According to GGA-PBE, cubic GeTe has a theoretical band gap of 0.4 eV. In the lab, GeTe (R3m) shows an optical gap of 0.8 eV (crystalline, approximate absorption edge, probably Burstein-shifted above the true gap).